Calculated properties

[r2SCAN meta-GGA] a-InGaZnO4 model prepared by cooling at 270 K/ps, H atom (neighbours Zn at 1.79 Å (which has 4 O); nearest O at 2.00 and 2.31 Å) with the most spin in its sphere at interstitial H (charge 0; as H on metal; nearest metals Zn at 1.8 Å, Ga at 2.3 Å, Zn at 2.4 Å, Ga at 2.5 Å and Ga at 3.3 Å) (remark: a learned potential made the glass; the structure isn't a minimum in HSE06; this form is never the stable one in HSE06): s-orbital spin population in the atom's PAW sphere = 0.259 electrons